compound, space group, theory, average volume per atom [A^3/atom]
Ga3Sc4BN8, P3m1, PBEsol, 12.2